formula; functional; remark; result
the gas-phase reaction TaMe5 + HF → TaMe4F + CH4; PBE0-D3(BJ); "not checked against measurements; the reactants first form a complex; the barrier from the reactants' complex may be much higher"; "ΔH^‡ at 298 K for one step, referenced to isolated reactants -9.8 kJ mol⁻¹; activation entropy ΔS‡ at 298 K and 1 bar, elementary step, referenced to the isolated reactants -148 J/(mol K)"
the gas-phase reaction Si(NMe2)3(NEt2) → SiH(NMe2)3 + EtN=CHMe; CCSD(T)//PBE0-D3(BJ); not checked against measurements; single-step enthalpy barrier at 298 K 309.9 kJ mol⁻¹
abstraction reaction AlH(CH₃)₂ + H → AlH(CH₂)(CH₃) + H₂ in the gas phase; ωB97M-V//ωB97X-D3(BJ); this method missed its lab check on activation energies; activation enthalpy at 298 K relative to the separated reactants on the doublet surface 29.2 kJ mol⁻¹
gas-phase reaction TaF4(NHtBu) → TaF4(NH2) + Me2C=CH2; CCSD(T)//PBE0-D3(BJ); not checked against measurements; single-step enthalpy barrier at 298 K 239.4 kJ mol⁻¹